DFT results

GW (G0W0 from PBE) gives tetragonal hafnium dioxide (pressure: 15 GPa) a computed minimum direct band gap of 6.250 eV. Measurements on HfO2 (phase not stated) at ambient pressure find a smallest direct gap of 5.9 eV.